Simulation summary

crystal, space group, system, functional, result
SnMn2ZnO6, R3, "neutral Mn_Sn, 40-atom simulation cell", HSE06, calculated gap between filled and empty levels 1.318 eV; net spin moment of the cell 35 μB; largest spin moment on one atom 4.482 μB
chalcopyrite silver selenogallate, I-42d, "In_Ga, site fraction 1/8", PBEsol, calculated gap between filled and empty levels 0.178 eV